Calculated properties

Q: What does r2SCAN+rVV10 give for ScFeSi (Pnma)?
A: The E$_{f}$ is -0.62 eV per atom.

Q: What does r²SCAN give for BaAg$_{2}$O$_{2}$ (I4$_{1}$/amd)?
A: The E$_{f}$ is -1.28 eV per atom.